First-principles data

Formula	System	Method	Remark	Result
scission of SiCl3I* into SiCl2I* and Cl* on the (011) face of PtSi terminated by Si (axes b < a < c)	-	optB88-vdW//rev-vdW-DF2	the same calculation in rev-vdW-DF2 missed its lab check; further bonds break past the saddle	activation energy (E_a) relative to the adsorbed reactant state 0.42 eV; transition-state energy relative to the gas-phase reactant -0.18 eV
pristine monoclinic ZrO2(-111)	O atom (bonded to Mo) of intact adsorbed MoO2Cl2, adsorbed at an areal density of 0.75/nm²	r2SCAN+rVV10	at best metastable, as a reacted form is lower	O–Mo bond length 1.67 Å; z coordinate relative to the highest non-hydrogen atom of the slab without adsorbate 2.8 Å
solid W(C7H7O2)(allyl)(CO)2 (C7H7O2 has SMILES COC([O-])=C1C=CC=C1)	C2/c molecular solid, 4 f.u. in each primitive cell, hypothetical packing borrowed from the analogous molybdenum compound	PBE0-D4//rev-vdW-DF2	the same calculation in rev-vdW-DF2 missed its lab check on differences between like compounds	static energy of sublimation ΔE_sub, phonons and molecular vibrations excluded 114.3 kJ mol⁻¹; latent heat of sublimation at 298 K, estimated by subtracting 2RT from the static energy 109.4 kJ mol⁻¹; D4 dispersion correction to the static sublimation energy 102.3 kJ mol⁻¹
chlorinated monoclinic HfO2(-111), with 2.3 terminal Cl and 6.9 bridging Cl per nm²	surface Hf atom (bonded to 6 O and Cl; 2.9 Å below the surface's top heavy atom; one of 3 alike)	HSE06 ΔSCF on r2SCAN+rVV10 geometries	its lab check passed, but had no case like this; its calibration, in a metal, may not carry over; less sure for a transition metal in a compound	Hf 4f7/2 BE (vs. E_vac, one-point calibration to experiment) 23.35 eV